Computed values

compound & system & theory & remark & drift-momentum loss fraction 1 − p on electron scattering (specular = 0) & current-direction-averaged slope of film resistivity versus inverse thickness per surface, thick-film limit [μΩ cm nm] & Δρ·d per surface, thick-film limit, I ∥ [1-10] [μΩ cm nm] & Δρ·d per surface, thick-film limit, I ∥ [001] [μΩ cm nm] \\
\hline
fluorite PtAl2(110) roughened by 0.5 monolayer of its own atoms on random lattice sites & configurational average (2 samples), supercell area A = 148 Å² & r2SCAN + Boltzmann transport & this method missed its lab check on pure metals & 0.739 & 10.75 & 9.59 & 11.90 \\